Simulation summary

PBEsol gives the neutral aluminum vacancy (site 1 of 5) in Mo$_{2}$CoAl$_{9}$ (P1) (36-atom supercell, referenced to the pure elements) a formation energy E$_{f}$ of 1.39 eV.
PBEsol predicts that the neutral lead vacancy in PbCd$_{3}$SeTe$_{3}$ (Pmm2) (32-atom supercell, referenced to the pure elements) has a formation energy E$_{f}$ of 1.43 eV.
r2SCAN+SOC predicts that a neutral Pt vacancy in MgPtCu4 (F-43m) (24-atom cell, from the pure elements) has a formation energy E$_{f}$ of 2.22 eV.
r2SCAN gives the neutral rubidium vacancy in CsRbMg$_{2}$Bi$_{2}$ (P4mm) (24-atom supercell, referenced to the pure elements) a formation energy E$_{f}$ of 1.78 eV.
r2SCAN predicts that neutral antisite tungsten on the molybdenum sublattice in WMoCuAl$_{5}$ (P4/mmm) (32-atom supercell, referenced to the pure elements) has a formation energy E$_{f}$ of 0.58 eV.
PBEsol gives a neutral Al-on-Fe antisite (next to 1 Al, 9 Fe and 4 Ga) in Fe6Ga2Al (C2/m) (27-atom cell, from the pure elements) a formation energy E$_{f}$ of -0.09 eV.
r2SCAN+D3(BJ)-ATM predicts that neutral antisite sulfur on the tin sublattice in SnZrNb$_{2}$S$_{8}$ (P3m1) (48-atom supercell, referenced to the pure elements) has a formation energy E$_{f}$ of 3.04 eV.
PET-OMAD-S (machine-learned potential) predicts that the neutral niobium vacancy in TiNbZnSn (Pmmm) (32-atom supercell, referenced to the pure elements) has a formation energy E$_{f}$ of 0.71 eV.
r2SCAN predicts that the neutral hydrogen vacancy (site 1 of 3) in KH$_{3}$O$_{2}$ (P2$_{1}$/c) (24-atom supercell, referenced to the pure elements) has a formation energy E$_{f}$ of 2.94 eV.
SOGGA11 predicts that neutral antisite cobalt on the tungsten sublattice in WCo$_{2}$Ga (P4/mmm) (32-atom supercell, referenced to the pure elements) (remark: doubtful: it includes the strain energy of another functional's geometry) has a formation energy E$_{f}$ of 0.07 eV.
r2SCAN+SOC gives the neutral platinum vacancy in Ba$_{2}$IrPtGe (P4/nmm) (30-atom supercell, referenced to the pure elements) a formation energy E$_{f}$ of 1.03 eV.
LDA predicts that a neutral Hg-on-Cd antisite in Cd2HgS2Se (I-4m2) (30-atom cell, from the pure elements) (remark: doubtful: it includes the strain energy of another functional's geometry) has a formation energy E$_{f}$ of 0.77 eV.